Computed values

According to r2SCAN+rVV10, an isolated slab with 5 metal-atom layers built from bulk ferroelectric Pca21 ZrO2 in the (111) orientation (polarization axis c, +1.5% applied biaxial strain, 1 OH⁻ bound to the positively poled surface and as many H⁺ to the negatively poled one per 47 Å² cell) (remark: not checked against measurements; sensitive to the arrangement of H; the k-mesh can miss a band edge) has an electron affinity E_vac − EC (bulk EC, surface with positive bound polarization charge) of 2.52 eV and an electron affinity χ of the negatively poled surface, referenced to the bulk conduction band minimum of 2.00 eV.